crystal & system & functional & remark & result \\
\hline
hydroxylated monoclinic ZrO2(-111), with 4.5 bridging OH per nm², carrying the product of O-H* + Ru(EtCp)2 → O-Ru(EtCp)* + EtCpH & reaction Ru(EtCp)* + H2 → RuH(EtCp)* + H* (with that H on an atom that held the fragment), A = 1.33 nm² per cell & ωB97M-V//r2SCAN+rVV10 & not checked against measurements; the precursor's own reaction is doubtful & activation barrier from the adsorbed state 0.63 eV; transition-state level, with the zero of energy at the separated reactants 0.41 eV; ΔE$_r$ for forming the adsorbed products from the non-interacting reactants 0.02 eV \\
pristine TiN(100) & reaction [C5H4N]* + Mo(PhEt)2 → [C5H4N]Mo(PhEt)* + PhEt (Mo(PhEt)2 = bis(ethylbenzene)molybdenum) at a full inhibitor layer of pyridine (bound by pyridine → C5H4N* + ½ H2; 4.5 per nm²), A = 1.78 nm² per cell & rev-vdW-DF2//r2SCAN+rVV10 & not checked against measurements; from a constrained structure, not a true saddle; its electronic state is in doubt & activation barrier from the adsorbed state 6.17 eV \\